Computed values

HSE06 on r2SCAN geometries run on amorphous Ga-Zn-O with Ga:Zn = 5:1, O atom (bonded to 3 Ga at 1.85 to 1.88 Å), defect-free, melt-quenched sample 6 (remark: such values missed their lab check; a learned potential made the glass) finished: ¹⁷O quadrupole coupling constant (C_Q) = 6.00 MHz